Simulation summary

HSE03 predicts that HfZrTiSiO₈ (I4̄m2) (ε_biax = -1% in the (110) plane) has a theoretical E_g of 5.17 eV.